- WTa7C6Si2 (space group Cm), +1.6% [001] uniaxial strain: DFT (PBE) volume 12.8 Å³/atom